DFT results

Formula	Symmetry	Case	Method	Remark	Surface energy [J/m2]	measured
ordered In<sub>0.25</sub>Ga<sub>0.25</sub>Al<sub>0.5</sub>N(11-20) surface	P3m1	slab thickness = 6.5 Å	SevenNet-l3i5 (machine-learned potential)	-	1.5	-
L10 NiFe(110) surface	P4/mmm	slab thickness = 5.2 Å	DFT-LDA	-	3.4	-
platinum palladium germanide (PtPdGe<sub>2</sub>)	Pmc2<sub>1</sub>	(010) surface, slab thickness = 18.4 Å	PET-OMat-S (machine-learned potential)	-	1.3	-
cobalt zirconium silicide (Co<sub>2</sub>ZrSi<sub>2</sub>)	I4/mmm	(100) surface, slab thickness = 7.4 Å	DFT-LDA	doubtful: it includes the strain energy of another functional's geometry	3.0	-
cobalt nickel silicide (Co<sub>2</sub>NiSi<sub>6</sub>)	P-3m1	(10-10) surface, slab thickness = 13.2 Å	MACE-MPA-0 (machine-learned potential)	-	1.6	-
ordered AlP<sub>0.5</sub>Sb<sub>0.5</sub>(11-20) surface	R3m	slab thickness = 16.6 Å	PBE+D3	doubtful: it includes the strain energy of another functional's geometry	0.7	-
orthorhombic copper germanium selenide(100) surface	-	slab thickness = 6.0 Å	DFT (PBEsol)	-	0.4	-
lutetium fluoride(11-20) surface	P-3m1	slab thickness = 7.7 Å	DFT (PBE)	-	0.4	-
In4GaAs4Sb	R3m	(11-20) surface, 6.5 Å film	PET-OMAD-S (machine-learned potential)	-	0.5	-
Fe<sub>5</sub>Ni<sub>2</sub> intermetallic	C2/m	(100) surface, slab thickness = 8.2 Å	MACE-MPA-0 (machine-learned potential)	-	2.3	-
titanium vanadium silicide (TiVSi<sub>4</sub>)	F222	(110) surface, slab thickness = 8.1 Å	PET-OMat-S (machine-learned potential)	-	2.3	-
Ta₂MoCN₂(0 1 0)	Amm2	18.2 Å thick film	SevenNet-l3i5 (machine-learned potential)	-	2.6	-
sodium manganese chloride (Na<sub>2</sub>MnCl<sub>4</sub>)	Pbam	(010) surface, slab thickness = 18.1 Å	DFT (PBE)	-	0.2	-
rock-salt barium sulfide(110) surface	-	slab thickness = 9.1 Å	r2SCAN meta-GGA	doubtful: it includes the strain energy of another functional's geometry	0.7	-
Au<sub>3</sub>CuSn<sub>4</sub> intermetallic	C2/m	(100) surface, slab thickness = 16.1 Å	DFT (PBEsol)	-	1.0	-
ThCu<sub>2</sub> intermetallic	P6/mmm	(11-20) surface, slab thickness = 10.8 Å	DFT (PBEsol)	-	1.7	-
rutile-type rhodium dioxide(100) surface	-	slab thickness = 11.2 Å	DFT-LDA	doubtful: it includes the strain energy of another functional's geometry	2.2	-
Si<sub>3</sub>C(11-20) surface	R3m	slab thickness = 9.9 Å	WC	doubtful: it includes the strain energy of another functional's geometry	1.0	-
MnFe intermetallic	P4/mmm	(101) surface, slab thickness = 7.9 Å	PET-OMat-S (machine-learned potential)	-	2.5	-
titanium chromium sulfide (Ti<sub>3</sub>Cr<sub>3</sub>S)	Cm	(010) surface, slab thickness = 7.6 Å	DFT-LDA	doubtful	2.0	-
WZ indium arsenide(10-10) surface	-	slab thickness = 3.7 Å	r2SCAN+rVV10	doubtful: it includes the strain energy of another functional's geometry	0.5	InAs (F-43m): surface energy = 0.43 J/m² (single crystal, (110) face, indentation)
Ga<sub>3</sub>P<sub>2</sub>Sb(11-20) surface	P3m1	slab thickness = 6.0 Å	DFT-LDA	-	0.8	-
Na<sub>2</sub>ClF(110) surface	P4/mmm	slab thickness = 8.0 Å	DFT (PBE)	-	0.1	-
stishovite (silica)	-	(101) surface, slab thickness = 4.5 Å	PBE+D4	doubtful: it includes the strain energy of another functional's geometry	1.3	SiO2 (amorphous): mean surface energy = 0.27 J/m² (surface enthalpy)